According to LAK on r²SCAN geometries, molybdenum-doped SnO2 (space group P42/mnm) with 4.17% of the tin substituted (1.1×10²¹ dopant atoms/cm³) (neutral dopants in a periodic supercell, undoped r2SCAN lattice parameters, without SOC) (remark: not checked against measurements) has a mean energy of the majority-spin Mo d level in the conduction band (above the valence band edge) of 3.02 eV, a bottom of the majority-spin Mo d level in the conduction band (above the valence band edge) of 3.00 eV, a top of the majority-spin Mo d level in the conduction band (above the valence band edge) of 3.03 eV, a filling of the majority-spin Mo d level in the conduction band of 0.0 % and a share on Mo of the majority-spin Mo d level in the conduction band of 77 %.